[r²SCAN] Hf2C (Fd-3m): VRH Poisson's ratio = 0.277, speed of sound (longitudinal, polycrystalline) = 4.614 km/s, vt (polycrystal) = 2.563 km/s, ΘD (elastic) = 334.6 K
[GGA-PBEsol] magnesium hexafluorosilicate (Fm-3m): VRH Poisson's ratio = 0.269, speed of sound (longitudinal, polycrystalline) = 7.402 km/s, vt (polycrystal) = 4.161 km/s, ΘD (elastic) = 595.5 K
[HSE] Sc3MgO (Pm-3m): VRH Poisson's ratio = 0.193, speed of sound (longitudinal, polycrystalline) = 7.544 km/s, vt (polycrystal) = 4.656 km/s, ΘD (elastic) = 584.2 K
[GGA-PBEsol] Sr2LuFeO6 (Fm-3m) (remark: not the ground state): VRH Poisson's ratio = 0.293, speed of sound (longitudinal, polycrystalline) = 6.229 km/s, vt (polycrystal) = 3.372 km/s, ΘD (elastic) = 484.0 K
[LDA] TiAuAl (F-43m): VRH Poisson's ratio = 0.308, speed of sound (longitudinal, polycrystalline) = 5.147 km/s, vt (polycrystal) = 2.710 km/s, ΘD (elastic) = 344.7 K
[r²SCAN] TiSeTe (F-43m): VRH Poisson's ratio = 0.291, speed of sound (longitudinal, polycrystalline) = 3.435 km/s, vt (polycrystal) = 1.864 km/s, ΘD (elastic) = 209.4 K
[PBE0] NaYRuH6 (F-43m): VRH Poisson's ratio = 0.218, speed of sound (longitudinal, polycrystalline) = 5.692 km/s, vt (polycrystal) = 3.418 km/s, ΘD (elastic) = 533.0 K
[MACE-MPA-0 (machine-learned potential)] Zn6GeO8 (Fm-3m): VRH Poisson's ratio = 0.341, speed of sound (longitudinal, polycrystalline) = 6.014 km/s, vt (polycrystal) = 2.954 km/s, ΘD (elastic) = 447.5 K
[GGA-PBEsol] ZrZn7 (Fm-3m): VRH Poisson's ratio = 0.381
[GGA-PBEsol] ZrNi4Ga (F-43m): VRH Poisson's ratio = 0.343, speed of sound (longitudinal, polycrystalline) = 5.684 km/s, vt (polycrystal) = 2.778 km/s, ΘD (elastic) = 399.6 K
[HSE] Hf3ZrN (Pm-3m): VRH Poisson's ratio = 0.261, speed of sound (longitudinal, polycrystalline) = 4.779 km/s, vt (polycrystal) = 2.719 km/s, ΘD (elastic) = 340.9 K
[LDA] B2 cesium iodide: VRH Poisson's ratio = 0.252, speed of sound (longitudinal, polycrystalline) = 2.450 km/s, vt (polycrystal) = 1.410 km/s, ΘD (elastic) = 133.2 K [observed: Poisson's ratio 0.27 (cubic, 293 K, polycrystalline average calculated from single-crystal elastic data), longitudinal speed of sound 2.212 km/s (CsCl structure, polycrystal, derived from elastic constants and density, VRH average), transverse speed of sound 1.276 km/s (CsCl type, 286 K, Hill average of single-crystal elastic constants, ultrasonic pulse), Debye temperature 128 K (CsCl structure, 0 K, calorimetric, low-temperature limit, low-temperature specific heat)]